[HSE06 on r2SCAN+rVV10 geometries] zinc blende GaN with Zn on 12.5% of the cation sites and W on 4.17% of the cation sites, stress-free, one quasi-random Ga40Zn6W2N48 cell (remark: not checked against measurements): ΔE vs. wurtzite (B4) = 9.9 meV per formula unit
[r2SCAN+rVV10] zinc-blende phase of GaN in which magnesium substitution for 18.8% of the cations is compensated by vacancies on 6.25% of the nitrogen sublattice, fully relaxed, single Ga39Mg9N45 SQS (remark: not checked against measurements): ΔE vs. wurtzite (B4) = 39.9 meV per formula unit
[r²SCAN] zinc blende Al0.75Sc0.25N with C on 2.08% of the anion sites and O on 2.08% of the anion sites, fully relaxed, single Al36Sc12CN46O SQS (remark: not checked against measurements): ΔE vs. wurtzite (B4) = 106.0 meV per formula unit
[r2SCAN+rVV10] rock-salt AlN co-doped with 25 at.% Mg and 12.5 at.% V (cation basis), fully relaxed, single Al30Mg12V6N48 SQS (remark: this method missed its lab check): ΔE vs. wurtzite (B4) = 119.9 meV per formula unit
[DFT-LDA] NaCl-type Zn0.67Mg0.33O with In on 8.33% of cation sites, compensated by 4.17% cation-site vacancies, fully relaxed, single Zn26Mg16In4O48 SQS (remark: the same calculation in r2SCAN+rVV10 missed its lab check): ΔE vs. wurtzite (B4) = -17.8 meV per formula unit
[GGA-PBEsol] rock-salt GaN co-doped with 8.33 at.% Zn and 8.33 at.% Sn (cation basis), fully relaxed, single Ga40Zn4Sn4N48 SQS (remark: the same calculation in r2SCAN+rVV10 missed its lab check): ΔE vs. wurtzite (B4) = 761.4 meV per formula unit
[GGA-PBEsol] zinc and hafnium co-doped zinc blende Al0.75Sc0.25N, 2.08 at.% Zn and 2.08 at.% Hf on the cation sublattice, fully relaxed, single Al34Sc12HfZnN48 SQS (remark: not checked against measurements): ΔE vs. wurtzite (B4) = 98.3 meV per formula unit
[HSE06 on r2SCAN+rVV10 geometries] zinc blende ZnO with Mn on 8.33% of the cation sites, stress-free, one quasi-random Zn44Mn4O48 cell (remark: not checked against measurements; a structure has almost no gap, so the k-mesh may be too coarse): ΔE vs. wurtzite (B4) = 23.0 meV per formula unit
[r²SCAN] layered hexagonal (held flat) Al0.67Sc0.33N with Ca on 8.33% of the cation sites and Hf on 8.33% of the cation sites, stress-free, one quasi-random Al24Sc16Hf4Ca4N48 cell (remark: not checked against measurements): ΔE vs. wurtzite (B4) = 61.5 meV per formula unit
[r²SCAN] zinc blende ZnS with Cd on 41.7% of the cation sites, stress-free, one quasi-random Zn28Cd20S48 cell (remark: not checked against measurements): ΔE vs. wurtzite (B4) = -5.9 meV per formula unit
[HSE06 on r2SCAN+rVV10 geometries] iron-doped zinc blende AlN, 16.7 at.% on the cation sublattice, fully relaxed, single Al40Fe8N48 SQS (remark: not checked against measurements; an electronic state is unsure): ΔE vs. wurtzite (B4) = 48.4 meV per formula unit
[HSE06 on r2SCAN+rVV10 geometries] GaN with dual cation substitution by Mg (4.17%) and Ta (2.08%) in the layered-hexagonal (h-BN-type) phase, layers held planar, fully relaxed, single Ga45Mg2TaN48 SQS (remark: not checked against measurements): ΔE vs. wurtzite (B4) = 433.5 meV per formula unit
[HSE06 on r2SCAN+rVV10 geometries] (Zn, O)-codoped zb-Al0.67Sc0.33N (Zn on 2.08% of cation sites, O on 2.08% of anion sites), fully relaxed, single Al31Sc16ZnN47O SQS (remark: not checked against measurements): ΔE vs. wurtzite (B4) = 107.1 meV per formula unit
[GGA-PBEsol] held-flat layered hexagonal GaN with P on the anion site at 2.08% occupancy, Ga48PN47 periodic cell, no epitaxial constraint, relaxed lattice (remark: not checked against measurements): ΔE vs. wurtzite (B4) = 469.9 meV per formula unit
[r2SCAN+rVV10] (Si, C)-codoped zb-Al0.75Sc0.25N (Si on 4.17% of cation sites, C on 4.17% of anion sites), fully relaxed, single Al34Sc12Si2C2N46 SQS (remark: not checked against measurements): ΔE vs. wurtzite (B4) = 95.0 meV per formula unit
[HSE06 on r2SCAN+rVV10 geometries] rock salt AlN with Mg on 25% of the cation sites and Hf on 25% of the cation sites, stress-free, one quasi-random Al24Mg12Hf12N48 cell (remark: the same calculation in r2SCAN+rVV10 missed its lab check): ΔE vs. wurtzite (B4) = -97.7 meV per formula unit
[GGA-PBEsol] beryllium and silicon co-doped zinc blende AlN, 4.17 at.% Be and 4.17 at.% Si on the cation sublattice, fully relaxed, single Al44Be2Si2N48 SQS (remark: not checked against measurements): ΔE vs. wurtzite (B4) = 48.0 meV per formula unit
[r²SCAN] (Ca, O)-codoped zb-Al0.75Sc0.25N (Ca on 2.08% of cation sites, O on 2.08% of anion sites), fully relaxed, single Al35Sc12CaN47O SQS (remark: not checked against measurements): ΔE vs. wurtzite (B4) = 108.1 meV per formula unit
[GGA-PBEsol] Nd-doped rocksalt AlN with 4.17% of the cation sites substituted, fully relaxed, single Al46Nd2N48 SQS (remark: the same calculation in r2SCAN+rVV10 missed its lab check): ΔE vs. wurtzite (B4) = 293.7 meV per formula unit
[r²SCAN] rock-salt Al0.75Sc0.25N co-doped with 8.33 at.% Zn and 8.33 at.% Zr (cation basis), fully relaxed, single Al28Sc12Zr4Zn4N48 SQS (remark: the same calculation in r2SCAN+rVV10 missed its lab check): ΔE vs. wurtzite (B4) = 156.2 meV per formula unit
[r2SCAN+rVV10] rock salt Al0.75Sc0.25N with Hf on 2.08% of the cation sites and C on 2.08% of the anion sites, stress-free, one quasi-random Al35Sc12HfCN47 cell (remark: this method missed its lab check): ΔE vs. wurtzite (B4) = 152.1 meV per formula unit
[r2SCAN+rVV10] layered hexagonal (held flat) GaN with Dy on 4.17% of the cation sites, stress-free, one quasi-random Ga46Dy2N48 cell (remark: not checked against measurements): ΔE vs. wurtzite (B4) = 456.7 meV per formula unit
[r²SCAN] layered hexagonal (held flat) AlN with Be on 16.7% of the cation sites and Ge on 16.7% of the cation sites, stress-free, one quasi-random Al32Be8Ge8N48 cell (remark: not checked against measurements): ΔE vs. wurtzite (B4) = 333.6 meV per formula unit
[r2SCAN+rVV10] calcium and tin co-doped zinc blende GaN, 25 at.% Ca and 25 at.% Sn on the cation sublattice, fully relaxed, single Ga24Ca12Sn12N48 SQS (remark: not checked against measurements): ΔE vs. wurtzite (B4) = 57.0 meV per formula unit